DFT results

amorphous HfO2 bearing 6.7 OH groups per square nanometer, surface Hf atom (bonded to 6 O, and to N of the adsorbate; 3.2 Å below the adsorbate-free surface's top heavy atom) beside intact adsorbed SiMe3(NMe2), coverage = 0.84/nm2
functional: r2SCAN on r2SCAN+rVV10 geometries
remark: one small patch, and a learned potential made the glass
ground-state QTAIM charge of Hf: 2.62 e
Bader charge on core-ionised Hf, counting the hole's positive charge: 2.75 e